Relaxed structures from a DFT study of GaMe3 adsorbed on fluorinated rutile GeO2(110), with 5.6 terminal F and 5.6 bridging F per nm²

They can include metastable forms and reference structures, such as a clean host or a free molecule. Learned potentials proposed many of the starting structures, and made any amorphous part.

A slab (C3F24GaGe48H9O84), relaxed in r2SCAN+rVV10 with the first 78 atoms held:
169
Lattice="10.6193 0 0 3.3333 10.0826 0 0 0 34" pbc="T T F"
F 0.001 0 5
F 2.326 1.68 5
F 4.652 3.361 5
F 6.977 5.042 5
F 9.302 6.722 5
F 11.627 8.402 5
F 6.473 0.841 5.663
F 8.798 2.521 5.663
F 11.123 4.201 5.662
F 2.83 5.882 5.662
F 5.155 7.562 5.662
F 7.481 9.243 5.663
Ge 0 0.001 6.717
Ge 2.326 1.681 6.717
Ge 4.651 3.361 6.717
Ge 6.977 5.042 6.717
Ge 9.302 6.722 6.717
Ge 11.627 8.403 6.717
O 8.725 0.173 6.83
O 4.22 1.508 6.831
O 11.05 1.853 6.83
O 6.546 3.189 6.831
O 2.756 3.534 6.83
O 8.871 4.869 6.831
O 5.082 5.214 6.83
O 11.197 6.55 6.83
O 7.407 6.895 6.83
O 2.903 8.23 6.83
O 9.733 8.575 6.83
O 5.228 9.91 6.83
Ge 5.31 0.001 6.934
Ge 7.635 1.681 6.933
Ge 9.961 3.361 6.933
Ge 1.667 5.042 6.933
Ge 3.992 6.722 6.933
Ge 6.318 8.403 6.933
O 6.473 0.841 8.081
O 8.798 2.521 8.082
O 11.123 4.201 8.081
O 2.829 5.882 8.081
O 5.155 7.562 8.081
O 7.48 9.243 8.081
O 0.001 0 8.687
O 2.326 1.681 8.687
O 4.651 3.361 8.687
O 6.977 5.042 8.687
O 9.302 6.722 8.687
O 11.628 8.402 8.687
Ge 1.163 0.841 9.883
Ge 3.489 2.521 9.883
Ge 5.814 4.201 9.883
Ge 8.139 5.882 9.883
Ge 10.465 7.562 9.883
Ge 12.79 9.243 9.883
O 8.341 0.704 9.957
Ge 6.473 0.841 10.008
O 4.604 0.977 9.957
O 10.666 2.385 9.957
Ge 8.798 2.521 10.009
O 6.93 2.657 9.957
O 2.373 4.065 9.957
Ge 11.123 4.201 10.009
O 9.255 4.338 9.958
O 4.698 5.745 9.957
Ge 2.83 5.882 10.008
O 11.581 6.018 9.957
O 7.023 7.426 9.957
Ge 5.155 7.562 10.008
O 3.287 7.699 9.958
O 9.349 9.106 9.957
Ge 7.481 9.243 10.008
O 5.612 9.379 9.957
O 0 0.001 11.112
O 2.326 1.681 11.112
O 4.651 3.361 11.112
O 6.976 5.042 11.112
O 9.302 6.722 11.112
O 11.627 8.403 11.112
O 6.473 0.841 11.889
O 8.797 2.521 11.889
O 11.122 4.2 11.889
O 2.829 5.882 11.887
O 5.157 7.563 11.888
O 7.481 9.243 11.888
Ge 0 0 12.986
O 8.752 0.136 13.045
O 4.194 1.545 13.046
Ge 2.326 1.681 12.986
O 11.076 1.817 13.046
O 6.519 3.226 13.045
Ge 4.651 3.361 12.986
O 2.782 3.499 13.044
O 8.844 4.905 13.046
Ge 6.976 5.042 12.986
O 5.107 5.179 13.043
O 11.171 6.585 13.044
Ge 9.302 6.722 12.985
O 7.433 6.859 13.046
O 2.877 8.265 13.043
Ge 11.627 8.403 12.985
O 9.76 8.538 13.046
O 5.202 9.947 13.046
Ge 5.311 0.001 13.114
Ge 7.635 1.681 13.115
Ge 9.959 3.36 13.115
Ge 12.284 5.04 13.108
Ge 3.993 6.723 13.105
Ge 6.32 8.404 13.113
O 6.473 0.841 14.315
O 8.797 2.521 14.316
O 11.125 4.203 14.315
O 2.83 5.883 14.309
O 5.152 7.561 14.314
O 7.48 9.243 14.315
O 2.324 1.685 14.919
O 4.65 3.365 14.921
O 6.971 5.044 14.921
O 9.305 6.72 14.919
O 11.63 8.401 14.92
O 3.334 10.078 14.92
Ge 1.162 0.841 16.064
Ge 3.49 2.519 16.063
Ge 5.815 4.199 16.068
Ge 8.139 5.882 16.064
Ge 10.463 7.565 16.062
Ge 12.787 9.246 16.067
O 8.367 0.668 16.175
O 4.578 1.013 16.173
O 10.693 2.349 16.173
O 6.903 2.693 16.176
O 2.402 4.036 16.18
O 9.229 4.375 16.174
O 4.716 5.709 16.19
Ge 2.828 5.882 16.249
O 11.561 6.056 16.179
O 7.049 7.39 16.172
O 3.257 7.729 16.19
O 9.374 9.071 16.173
O 5.585 9.416 16.172
Ge 6.472 0.841 16.281
Ge 8.797 2.521 16.282
Ge 11.121 4.2 16.274
Ge 5.158 7.565 16.265
Ge 7.481 9.244 16.279
F 0.002 0 17.341
F 2.326 1.684 17.34
F 4.648 3.358 17.342
F 6.976 5.044 17.342
F 9.305 6.723 17.34
F 11.622 8.402 17.342
F 6.471 0.839 18
F 8.801 2.522 18.001
F 11.129 4.206 17.995
F 2.808 5.87 18.009
F 5.16 7.566 17.99
F 7.477 9.241 17.999
H 5.617 5.763 19.617
H 3.652 8.597 19.648
H 4.803 4.203 19.918
H 12.516 8.347 19.858
Ga 3.187 6.166 20.248
C 2.885 8.104 20.248
C 4.911 5.234 20.259
H 1.715 4.05 20.47
H 11.31 5.516 20.452
C 12.231 5.074 20.825
H 5.323 5.207 21.27
H 2.943 8.494 21.267
H 12.243 5.097 21.917

A slab (C3F24GaGe48H9O84), relaxed in r2SCAN+rVV10 with the first 78 atoms held:
169
Lattice="10.6193 0 0 3.3333 10.0826 0 0 0 34" pbc="T T F"
F 0.001 0 5
F 2.326 1.68 5
F 4.652 3.361 5
F 6.977 5.042 5
F 9.302 6.722 5
F 11.627 8.402 5
F 6.473 0.841 5.663
F 8.798 2.521 5.663
F 11.123 4.201 5.662
F 2.83 5.882 5.662
F 5.155 7.562 5.662
F 7.481 9.243 5.663
Ge 0 0.001 6.717
Ge 2.326 1.681 6.717
Ge 4.651 3.361 6.717
Ge 6.977 5.042 6.717
Ge 9.302 6.722 6.717
Ge 11.627 8.403 6.717
O 8.725 0.173 6.83
O 4.22 1.508 6.831
O 11.05 1.853 6.83
O 6.546 3.189 6.831
O 2.756 3.534 6.83
O 8.871 4.869 6.831
O 5.082 5.214 6.83
O 11.197 6.55 6.83
O 7.407 6.895 6.83
O 2.903 8.23 6.83
O 9.733 8.575 6.83
O 5.228 9.91 6.83
Ge 5.31 0.001 6.934
Ge 7.635 1.681 6.933
Ge 9.961 3.361 6.933
Ge 1.667 5.042 6.933
Ge 3.992 6.722 6.933
Ge 6.318 8.403 6.933
O 6.473 0.841 8.081
O 8.798 2.521 8.082
O 11.123 4.201 8.081
O 2.829 5.882 8.081
O 5.155 7.562 8.081
O 7.48 9.243 8.081
O 0.001 0 8.687
O 2.326 1.681 8.687
O 4.651 3.361 8.687
O 6.977 5.042 8.687
O 9.302 6.722 8.687
O 11.628 8.402 8.687
Ge 1.163 0.841 9.883
Ge 3.489 2.521 9.883
Ge 5.814 4.201 9.883
Ge 8.139 5.882 9.883
Ge 10.465 7.562 9.883
Ge 12.79 9.243 9.883
O 8.341 0.704 9.957
Ge 6.473 0.841 10.008
O 4.604 0.977 9.957
O 10.666 2.385 9.957
Ge 8.798 2.521 10.009
O 6.93 2.657 9.957
O 2.373 4.065 9.957
Ge 11.123 4.201 10.009
O 9.255 4.338 9.958
O 4.698 5.745 9.957
Ge 2.83 5.882 10.008
O 11.581 6.018 9.957
O 7.023 7.426 9.957
Ge 5.155 7.562 10.008
O 3.287 7.699 9.958
O 9.349 9.106 9.957
Ge 7.481 9.243 10.008
O 5.612 9.379 9.957
O 0 0.001 11.112
O 2.326 1.681 11.112
O 4.651 3.361 11.112
O 6.976 5.042 11.112
O 9.302 6.722 11.112
O 11.627 8.403 11.112
O 6.473 0.84 11.889
O 8.797 2.52 11.889
O 11.122 4.2 11.889
O 2.83 5.882 11.887
O 5.157 7.563 11.888
O 7.481 9.243 11.889
Ge 0 0 12.986
O 8.752 0.136 13.046
O 4.194 1.545 13.045
Ge 2.326 1.681 12.986
O 11.076 1.817 13.046
O 6.519 3.225 13.046
Ge 4.651 3.361 12.985
O 2.782 3.499 13.043
O 8.845 4.905 13.046
Ge 6.976 5.042 12.985
O 5.107 5.178 13.044
O 11.172 6.585 13.043
Ge 9.302 6.722 12.986
O 7.434 6.858 13.046
O 2.877 8.265 13.044
Ge 11.627 8.402 12.986
O 9.76 8.538 13.045
O 5.202 9.947 13.046
Ge 5.31 0 13.115
Ge 7.634 1.68 13.115
Ge 9.959 3.36 13.114
Ge 1.666 5.041 13.106
Ge 3.995 6.724 13.108
Ge 6.32 8.404 13.115
O 6.472 0.84 14.315
O 8.798 2.52 14.315
O 11.126 4.203 14.314
O 2.829 5.881 14.309
O 5.154 7.561 14.315
O 7.481 9.243 14.316
O 2.324 1.685 14.92
O 4.648 3.363 14.92
O 6.974 5.044 14.919
O 9.307 6.72 14.921
O 11.629 8.399 14.921
O 3.335 10.079 14.92
Ge 1.163 0.84 16.064
Ge 3.49 2.518 16.067
Ge 5.816 4.199 16.062
Ge 8.139 5.883 16.063
Ge 10.463 7.565 16.068
Ge 12.788 9.244 16.064
O 8.367 0.668 16.174
O 4.578 1.013 16.175
O 10.693 2.349 16.173
O 6.904 2.693 16.172
O 2.401 4.035 16.189
O 9.228 4.374 16.17
O 4.718 5.708 16.178
Ge 2.831 5.881 16.248
O 11.563 6.056 16.189
O 7.049 7.389 16.174
O 3.257 7.728 16.181
O 9.375 9.07 16.176
O 5.585 9.415 16.173
Ge 6.473 0.84 16.281
Ge 8.797 2.52 16.279
Ge 11.12 4.2 16.265
Ge 5.157 7.564 16.274
Ge 7.481 9.243 16.282
F 2.324 1.681 17.341
F 4.657 3.363 17.341
F 6.973 5.041 17.339
F 9.303 6.72 17.342
F 11.63 8.405 17.343
F 3.332 10.079 17.34
F 6.473 0.843 18
F 8.8 2.524 17.999
F 11.114 4.205 17.99
F 2.853 5.887 18.009
F 5.15 7.559 17.996
F 7.478 9.242 18.001
H 10.713 6.067 19.642
H 1.848 3.112 19.706
H 3.63 3.272 19.737
H 11.607 7.57 19.983
C 2.697 3.562 20.222
Ga 2.503 5.52 20.244
H 5.047 5.983 20.349
C 11.453 6.536 20.294
H 4.132 7.509 20.523
C 4.179 6.459 20.803
H 2.727 3.183 21.246
H 11.044 6.554 21.307
H 4.227 6.357 21.889

A slab (C3F24GaGe48H9O84), relaxed in r2SCAN+rVV10 with the first 78 atoms held:
169
Lattice="10.6193 0 0 3.3333 10.0826 0 0 0 34" pbc="T T F"
F 0.001 0 5
F 2.326 1.68 5
F 4.652 3.361 5
F 6.977 5.042 5
F 9.302 6.722 5
F 11.627 8.402 5
F 6.473 0.841 5.663
F 8.798 2.521 5.663
F 11.123 4.201 5.662
F 2.83 5.882 5.662
F 5.155 7.562 5.662
F 7.481 9.243 5.663
Ge 0 0.001 6.717
Ge 2.326 1.681 6.717
Ge 4.651 3.361 6.717
Ge 6.977 5.042 6.717
Ge 9.302 6.722 6.717
Ge 11.627 8.403 6.717
O 8.725 0.173 6.83
O 4.22 1.508 6.831
O 11.05 1.853 6.83
O 6.546 3.189 6.831
O 2.756 3.534 6.83
O 8.871 4.869 6.831
O 5.082 5.214 6.83
O 11.197 6.55 6.83
O 7.407 6.895 6.83
O 2.903 8.23 6.83
O 9.733 8.575 6.83
O 5.228 9.91 6.83
Ge 5.31 0.001 6.934
Ge 7.635 1.681 6.933
Ge 9.961 3.361 6.933
Ge 1.667 5.042 6.933
Ge 3.992 6.722 6.933
Ge 6.318 8.403 6.933
O 6.473 0.841 8.081
O 8.798 2.521 8.082
O 11.123 4.201 8.081
O 2.829 5.882 8.081
O 5.155 7.562 8.081
O 7.48 9.243 8.081
O 0.001 0 8.687
O 2.326 1.681 8.687
O 4.651 3.361 8.687
O 6.977 5.042 8.687
O 9.302 6.722 8.687
O 11.628 8.402 8.687
Ge 1.163 0.841 9.883
Ge 3.489 2.521 9.883
Ge 5.814 4.201 9.883
Ge 8.139 5.882 9.883
Ge 10.465 7.562 9.883
Ge 12.79 9.243 9.883
O 8.341 0.704 9.957
Ge 6.473 0.841 10.008
O 4.604 0.977 9.957
O 10.666 2.385 9.957
Ge 8.798 2.521 10.009
O 6.93 2.657 9.957
O 2.373 4.065 9.957
Ge 11.123 4.201 10.009
O 9.255 4.338 9.958
O 4.698 5.745 9.957
Ge 2.83 5.882 10.008
O 11.581 6.018 9.957
O 7.023 7.426 9.957
Ge 5.155 7.562 10.008
O 3.287 7.699 9.958
O 9.349 9.106 9.957
Ge 7.481 9.243 10.008
O 5.612 9.379 9.957
O 0 0.001 11.112
O 2.326 1.681 11.112
O 4.651 3.361 11.112
O 6.976 5.042 11.112
O 9.302 6.722 11.112
O 11.627 8.403 11.112
O 6.473 0.84 11.889
O 8.797 2.52 11.889
O 11.122 4.2 11.889
O 2.83 5.882 11.887
O 5.157 7.563 11.888
O 7.481 9.243 11.889
Ge 0 0 12.986
O 8.752 0.136 13.046
O 4.194 1.545 13.045
Ge 2.326 1.681 12.986
O 11.076 1.817 13.046
O 6.519 3.225 13.046
Ge 4.651 3.361 12.986
O 2.782 3.499 13.044
O 8.845 4.905 13.046
Ge 6.976 5.042 12.986
O 5.107 5.178 13.044
O 11.172 6.585 13.043
Ge 9.303 6.722 12.986
O 7.434 6.858 13.046
O 2.877 8.265 13.044
Ge 11.627 8.402 12.986
O 9.76 8.538 13.046
O 5.202 9.947 13.046
Ge 5.31 0 13.115
Ge 7.635 1.68 13.115
Ge 9.959 3.359 13.114
Ge 1.666 5.041 13.106
Ge 3.995 6.723 13.108
Ge 6.32 8.404 13.115
O 6.472 0.84 14.315
O 8.798 2.52 14.315
O 11.126 4.203 14.314
O 2.829 5.881 14.309
O 5.154 7.561 14.315
O 7.481 9.243 14.316
O 2.325 1.685 14.92
O 4.648 3.363 14.92
O 6.974 5.044 14.919
O 9.307 6.719 14.921
O 11.629 8.399 14.921
O 3.335 10.079 14.92
Ge 1.164 0.84 16.064
Ge 3.491 2.518 16.067
Ge 5.816 4.199 16.062
Ge 8.139 5.882 16.064
Ge 10.464 7.565 16.068
Ge 12.788 9.244 16.064
O 8.367 0.668 16.173
O 4.578 1.013 16.175
O 10.693 2.348 16.172
O 6.904 2.693 16.172
O 2.402 4.035 16.189
O 9.229 4.374 16.17
O 4.718 5.708 16.179
Ge 2.831 5.881 16.249
O 11.563 6.055 16.189
O 7.049 7.389 16.174
O 3.257 7.728 16.181
O 9.375 9.07 16.176
O 5.586 9.414 16.174
Ge 6.473 0.84 16.281
Ge 8.797 2.52 16.279
Ge 11.12 4.199 16.265
Ge 5.157 7.563 16.274
Ge 7.481 9.243 16.282
F 2.324 1.681 17.342
F 4.656 3.363 17.341
F 6.974 5.041 17.339
F 9.303 6.719 17.342
F 11.63 8.405 17.342
F 3.333 10.079 17.34
F 6.474 0.842 18
F 8.801 2.523 17.999
F 11.115 4.202 17.99
F 2.853 5.889 18.009
F 5.15 7.558 17.996
F 7.478 9.241 18.001
H 10.679 6.035 19.638
H 1.896 3.126 19.694
H 3.671 3.324 19.777
H 11.546 7.563 19.944
C 2.719 3.596 20.234
Ga 2.481 5.547 20.245
C 11.41 6.533 20.277
H 5.008 6.085 20.394
H 4.047 7.589 20.503
C 4.118 6.549 20.814
H 2.725 3.217 21.258
H 11.006 6.565 21.291
H 4.141 6.48 21.904

A slab (C3F24GaGe48H9O84), relaxed in r2SCAN+rVV10 with the first 78 atoms held:
169
Lattice="10.6193 0 0 3.3333 10.0826 0 0 0 34" pbc="T T F"
F 0.001 0 5
F 2.326 1.68 5
F 4.652 3.361 5
F 6.977 5.042 5
F 9.302 6.722 5
F 11.627 8.402 5
F 6.473 0.841 5.663
F 8.798 2.521 5.663
F 11.123 4.201 5.662
F 2.83 5.882 5.662
F 5.155 7.562 5.662
F 7.481 9.243 5.663
Ge 0 0.001 6.717
Ge 2.326 1.681 6.717
Ge 4.651 3.361 6.717
Ge 6.977 5.042 6.717
Ge 9.302 6.722 6.717
Ge 11.627 8.403 6.717
O 8.725 0.173 6.83
O 4.22 1.508 6.831
O 11.05 1.853 6.83
O 6.546 3.189 6.831
O 2.756 3.534 6.83
O 8.871 4.869 6.831
O 5.082 5.214 6.83
O 11.197 6.55 6.83
O 7.407 6.895 6.83
O 2.903 8.23 6.83
O 9.733 8.575 6.83
O 5.228 9.91 6.83
Ge 5.31 0.001 6.934
Ge 7.635 1.681 6.933
Ge 9.961 3.361 6.933
Ge 1.667 5.042 6.933
Ge 3.992 6.722 6.933
Ge 6.318 8.403 6.933
O 6.473 0.841 8.081
O 8.798 2.521 8.082
O 11.123 4.201 8.081
O 2.829 5.882 8.081
O 5.155 7.562 8.081
O 7.48 9.243 8.081
O 0.001 0 8.687
O 2.326 1.681 8.687
O 4.651 3.361 8.687
O 6.977 5.042 8.687
O 9.302 6.722 8.687
O 11.628 8.402 8.687
Ge 1.163 0.841 9.883
Ge 3.489 2.521 9.883
Ge 5.814 4.201 9.883
Ge 8.139 5.882 9.883
Ge 10.465 7.562 9.883
Ge 12.79 9.243 9.883
O 8.341 0.704 9.957
Ge 6.473 0.841 10.008
O 4.604 0.977 9.957
O 10.666 2.385 9.957
Ge 8.798 2.521 10.009
O 6.93 2.657 9.957
O 2.373 4.065 9.957
Ge 11.123 4.201 10.009
O 9.255 4.338 9.958
O 4.698 5.745 9.957
Ge 2.83 5.882 10.008
O 11.581 6.018 9.957
O 7.023 7.426 9.957
Ge 5.155 7.562 10.008
O 3.287 7.699 9.958
O 9.349 9.106 9.957
Ge 7.481 9.243 10.008
O 5.612 9.379 9.957
O 0 0.001 11.112
O 2.326 1.681 11.112
O 4.651 3.361 11.112
O 6.976 5.042 11.112
O 9.302 6.722 11.112
O 11.627 8.403 11.112
O 6.472 0.84 11.887
O 8.8 2.522 11.888
O 11.124 4.202 11.889
O 2.83 5.882 11.889
O 5.155 7.562 11.889
O 7.479 9.242 11.888
Ge 0 0 12.986
O 8.75 0.138 13.044
O 4.195 1.544 13.044
Ge 2.326 1.681 12.985
O 11.076 1.817 13.046
O 6.52 3.224 13.043
Ge 4.651 3.362 12.985
O 2.783 3.497 13.046
O 8.845 4.905 13.046
Ge 6.976 5.042 12.986
O 5.109 5.177 13.045
O 11.17 6.587 13.046
Ge 9.302 6.722 12.986
O 7.434 6.858 13.046
O 2.876 8.267 13.045
Ge 11.627 8.403 12.986
O 9.759 8.54 13.044
O 5.201 9.947 13.046
Ge 7.636 1.682 13.106
Ge 9.963 3.363 13.114
Ge 1.668 5.043 13.114
Ge 3.992 6.722 13.115
Ge 6.316 8.401 13.115
Ge 8.641 10.081 13.108
O 6.473 0.842 14.309
O 8.795 2.519 14.314
O 11.123 4.202 14.315
O 2.83 5.882 14.315
O 5.154 7.562 14.316
O 7.482 9.244 14.315
O 10.614 0.003 14.921
O 2.329 1.678 14.919
O 4.654 3.359 14.92
O 6.978 5.037 14.92
O 9.301 6.726 14.92
O 11.626 8.406 14.92
Ge 1.163 0.84 16.063
Ge 3.486 2.524 16.062
Ge 5.812 4.205 16.067
Ge 8.139 5.883 16.064
Ge 10.467 7.561 16.064
Ge 12.791 9.24 16.068
O 8.358 0.667 16.189
Ge 6.471 0.841 16.248
O 4.584 1.014 16.178
O 10.693 2.349 16.17
O 6.901 2.688 16.189
O 2.398 4.029 16.172
O 9.229 4.374 16.173
O 4.724 5.709 16.175
O 11.554 6.054 16.174
O 7.05 7.391 16.173
O 3.26 7.735 16.176
O 9.378 9.078 16.181
O 5.586 9.416 16.174
Ge 8.802 2.523 16.265
Ge 11.124 4.202 16.279
Ge 2.829 5.882 16.28
Ge 5.155 7.562 16.282
Ge 7.479 9.242 16.274
F 10.618 0.003 17.341
F 2.329 1.681 17.339
F 4.646 3.36 17.341
F 6.978 5.041 17.341
F 9.303 6.726 17.34
F 11.625 8.4 17.342
F 6.449 0.835 18.009
F 8.807 2.518 17.99
F 11.121 4.199 17.999
F 2.829 5.879 18
F 5.158 7.564 18.001
F 7.486 9.246 17.996
H 9.22 0.674 19.649
H 7.428 3.61 19.691
H 5.649 3.437 19.753
H 11.666 9.244 19.968
Ga 6.803 1.199 20.244
C 6.592 3.154 20.222
C 8.479 0.193 20.291
H 4.264 0.71 20.358
H 8.528 9.275 20.522
C 5.138 0.241 20.806
H 6.577 3.536 21.246
H 8.882 0.166 21.306
H 5.095 0.339 21.893

A slab (C3F24GaGe48H9O84), relaxed in r2SCAN+rVV10 with the first 78 atoms held:
169
Lattice="10.6193 0 0 3.3333 10.0826 0 0 0 34" pbc="T T F"
F 0.001 0 5
F 2.326 1.68 5
F 4.652 3.361 5
F 6.977 5.042 5
F 9.302 6.722 5
F 11.627 8.402 5
F 6.473 0.841 5.663
F 8.798 2.521 5.663
F 11.123 4.201 5.662
F 2.83 5.882 5.662
F 5.155 7.562 5.662
F 7.481 9.243 5.663
Ge 0 0.001 6.717
Ge 2.326 1.681 6.717
Ge 4.651 3.361 6.717
Ge 6.977 5.042 6.717
Ge 9.302 6.722 6.717
Ge 11.627 8.403 6.717
O 8.725 0.173 6.83
O 4.22 1.508 6.831
O 11.05 1.853 6.83
O 6.546 3.189 6.831
O 2.756 3.534 6.83
O 8.871 4.869 6.831
O 5.082 5.214 6.83
O 11.197 6.55 6.83
O 7.407 6.895 6.83
O 2.903 8.23 6.83
O 9.733 8.575 6.83
O 5.228 9.91 6.83
Ge 5.31 0.001 6.934
Ge 7.635 1.681 6.933
Ge 9.961 3.361 6.933
Ge 1.667 5.042 6.933
Ge 3.992 6.722 6.933
Ge 6.318 8.403 6.933
O 6.473 0.841 8.081
O 8.798 2.521 8.082
O 11.123 4.201 8.081
O 2.829 5.882 8.081
O 5.155 7.562 8.081
O 7.48 9.243 8.081
O 0.001 0 8.687
O 2.326 1.681 8.687
O 4.651 3.361 8.687
O 6.977 5.042 8.687
O 9.302 6.722 8.687
O 11.628 8.402 8.687
Ge 1.163 0.841 9.883
Ge 3.489 2.521 9.883
Ge 5.814 4.201 9.883
Ge 8.139 5.882 9.883
Ge 10.465 7.562 9.883
Ge 12.79 9.243 9.883
O 8.341 0.704 9.957
Ge 6.473 0.841 10.008
O 4.604 0.977 9.957
O 10.666 2.385 9.957
Ge 8.798 2.521 10.009
O 6.93 2.657 9.957
O 2.373 4.065 9.957
Ge 11.123 4.201 10.009
O 9.255 4.338 9.958
O 4.698 5.745 9.957
Ge 2.83 5.882 10.008
O 11.581 6.018 9.957
O 7.023 7.426 9.957
Ge 5.155 7.562 10.008
O 3.287 7.699 9.958
O 9.349 9.106 9.957
Ge 7.481 9.243 10.008
O 5.612 9.379 9.957
O 0 0.001 11.112
O 2.326 1.681 11.112
O 4.651 3.361 11.112
O 6.976 5.042 11.112
O 9.302 6.722 11.112
O 11.627 8.403 11.112
O 6.473 0.841 11.89
O 8.798 2.521 11.891
O 11.121 4.2 11.89
O 2.829 5.881 11.888
O 5.157 7.564 11.89
O 7.481 9.243 11.89
Ge 0 0 12.985
O 8.752 0.136 13.048
O 4.194 1.545 13.049
Ge 2.326 1.681 12.985
O 11.076 1.817 13.049
O 6.519 3.226 13.048
Ge 4.651 3.361 12.984
O 2.782 3.499 13.047
O 8.845 4.905 13.049
Ge 6.976 5.042 12.985
O 5.107 5.179 13.046
O 11.171 6.585 13.046
Ge 9.302 6.722 12.985
O 7.434 6.859 13.048
O 2.877 8.265 13.046
Ge 11.627 8.403 12.984
O 9.76 8.538 13.049
O 5.202 9.946 13.048
Ge 5.311 0.001 13.115
Ge 7.635 1.68 13.116
Ge 9.959 3.36 13.117
Ge 12.283 5.04 13.107
Ge 3.994 6.723 13.105
Ge 6.32 8.404 13.114
O 6.473 0.841 14.319
O 8.798 2.521 14.32
O 11.126 4.203 14.319
O 2.83 5.883 14.311
O 5.152 7.56 14.317
O 7.481 9.243 14.318
O 2.324 1.685 14.923
O 4.649 3.365 14.923
O 6.972 5.045 14.923
O 9.306 6.719 14.922
O 11.631 8.399 14.923
O 3.335 10.077 14.923
Ge 1.163 0.841 16.065
Ge 3.491 2.518 16.064
Ge 5.816 4.197 16.068
Ge 8.14 5.881 16.065
Ge 10.463 7.565 16.064
Ge 12.787 9.246 16.068
O 8.367 0.668 16.18
O 4.578 1.012 16.178
O 10.693 2.349 16.179
O 6.904 2.693 16.18
O 2.403 4.037 16.188
O 9.23 4.375 16.179
O 4.715 5.708 16.196
Ge 2.829 5.882 16.241
O 11.563 6.056 16.188
O 7.049 7.389 16.178
O 3.257 7.727 16.196
O 9.374 9.07 16.177
O 5.585 9.415 16.178
Ge 6.473 0.84 16.282
Ge 8.798 2.521 16.283
Ge 11.121 4.2 16.275
Ge 5.158 7.564 16.266
Ge 7.482 9.243 16.28
F 0.001 -0.001 17.346
F 2.327 1.684 17.344
F 4.649 3.357 17.346
F 6.976 5.043 17.346
F 9.306 6.722 17.344
F 11.623 8.401 17.346
F 6.471 0.839 18.003
F 8.801 2.523 18.004
F 11.13 4.206 18
F 2.813 5.871 18.015
F 5.155 7.561 17.995
F 7.477 9.24 18.003
H 5.696 5.764 19.657
H 3.645 8.651 19.663
H 12.514 8.345 19.834
H 4.838 4.21 19.851
C 4.946 5.224 20.237
Ga 3.249 6.195 20.167
C 2.883 8.117 20.232
H 1.802 4.062 20.419
H 11.377 5.527 20.406
C 12.291 5.077 20.786
H 5.291 5.153 21.271
H 2.915 8.464 21.267
H 1.715 5.118 21.875
